Compound	Case	Method	Remark	Initial-state Ga 1s binding-energy shift (relative to its element's mean in the defect-free film) [eV]	Initial-state Ga 1s binding-energy shift (relative to the same atom without the defect) [eV]
amorphous Ga$_{2}$O$_{3}$ (a-Ga$_{2}$O$_{3}$)	Ga atom (bonded to 4 O; 3.37 Å from the defect) at an O vacancy with one H 2.3 Å away (charge -1; as H on metal; the missing O was bonded to 3 Ga; the metals nearest to the vacant site are Ga at 1.0 Å, Ga at 1.7 Å, Ga at 3.0 Å, Ga at 3.5 Å and Ga at 3.6 Å)	DFT-r2SCAN	not checked against measurements; a learned potential made the glass; metals trap two of the electrons; includes a lasting rearrangement of the glass; without the cell's charged background, about 0.2 eV higher per unit of positive charge; with the core hole its sign may differ	0.23	-0.10
amorphous Ga-Zn-O with Ga:Zn = 5:1	Ga atom (bonded to 5 O; 3.12 Å from the defect) at interstitial H (charge -1; as a hydroxyl; nearest metals Ga at 2.2 Å, Zn at 2.5 Å, Ga at 2.5 Å, Ga at 2.7 Å and Ga at 3.1 Å)	DFT-r2SCAN	not checked against measurements; a learned potential made the glass; metals trap two of the electrons; includes a lasting rearrangement of the glass; without the cell's charged background, about 0.2 eV higher per unit of positive charge; with the core hole its sign may differ	-0.07	-0.10